DFT results

Pb₃SnSeSTe₂ (Pm) (2/2 superlattice) was studied in r2SCAN+rVV10 (remark: doubtful: the cells may differ in a second way, such as a distortion that only some of them made, so their differences needn't come from the stated change), where its median photon energy hν for optical transitions equals 2.488 eV. ordered Zn₀.₅Cd₀.₅CN₂ (R3̄m) (2/2 superlattice) was studied in HSE06 hybrid DFT, where its median photon energy hν for optical transitions equals 8.381 eV.